Calculated properties

compound, symmetry, system, functional, remark, result
4H-SiC, -, "substitutional vanadium on the Si site adjacent to substitutional F on the C site, lowest-energy configuration for each charge state", DD-r²SCAN, not checked against measurements, "Ω_rel for q = +2 with E_F at the valence-band maximum 8.0 Å3; trace of the relaxation volume tensor for q = +2, E_F at the CBM 9.0 Å3; strain derivative of the defect formation energy, dE_f/dε, for biaxial tension in the (001) plane, q = +2, E_F at the VBM -298 meV/%; strain derivative of the defect formation energy for uniaxial stress along [100] (tensile strain positive), charge state +2, E_F at the VBM, minimum over defect orientations -121 meV/%; strain coefficient of the formation energy (tension positive) for uniaxial loading along [100] with free lateral relaxation, most positive over orientations, charge +2, Fermi level at E_V -118 meV/%"
Cu2O, Pn-3m, "interstitial Ni, in the lowest form on its migration path", hybrid DFT (HSE06), a rival form or path lies close; not checked against measurements, "Ω_rel for q = +1 with E_F at the valence-band maximum 11.3 Å3; trace of the relaxation volume tensor for q = +1, E_F at the CBM 15.1 Å3"
alpha-quartz SiO2, P3221, "Mg on Si's site next to interstitial Li, in its lowest form at each charge", DD-r²SCAN, the spin is unsure; not checked against measurements, "Ω_rel for q = +1 with E_F at the valence-band maximum 19.5 Å3; trace of the relaxation volume tensor for q = +1, E_F at the CBM 40.1 Å3"
Co, "Fm-3m, cubic", "interstitial P (P_i), ferromagnetic, a further low-energy configuration, P surrounded by 6 Co, with host Co pushed off the lattice sites, 1.32 Å from the nearest ideal Co position", RPBE, "rough, from a coarse k-mesh", trace of the relaxation volume tensor 15.5 Å3